Formula & Symmetry & Case & Theory & Calculated band gap [eV] \\
\hline
WIr & Cmmm, No. 65 & [001], [100] shear strain component = +4.5% & LDA & 0.00 \\